Calculated properties

Within r²SCAN, Ti5Ru6Sb3 [R3m, rhombohedral] (wavelength: 633, thickness: 10) is found to have a chroma C* of 1, a planar-surface αs of 47 %, a light transmittance τv of a layer of thickness 10 nm under daylight illumination of 14 %, a width of the hyperbolic energy window of 0.00 eV and a difference in reflectivity between polarization directions at a wavelength of 633 nm of 2 points.
Li2Hg2In [I4mm] (wavelength: 250, thickness: 10) was studied in PBE, where its chroma C* equals 5, its planar-surface αs equals 21 %, its light transmittance τv of a layer of thickness 10 nm under daylight illumination equals 22 %, its width of the hyperbolic energy window equals 0.00 eV and its difference in reflectivity between polarization directions at a wavelength of 250 nm equals 4 points.
Within PBEsol, Hf3InC [Pm-3m, cubic] (wavelength: 633, thickness: 10) is found to have a chroma C* of 10, a planar-surface αs of 51 %, a visible light transmittance of a 10 nm thick film of 20 % and a width of the hyperbolic energy window of 0.00 eV.
Within PBEsol, Ir3Pd3Pt4H2 [P-4m2, tetragonal] (wavelength: 633, thickness: 10) is found to have a chroma C* of 3, a planar-surface αs of 20 %, a light transmittance τv of a layer of thickness 10 nm under daylight illumination of 18 %, a width of the hyperbolic energy window of 0.00 eV, a difference in reflectivity between polarization directions at a wavelength of 633 nm of 4 points and a ⟨σ_abs⟩/V over the 400–700 nm band for a small sphere in H₂O of 11.4 μm² per μm³.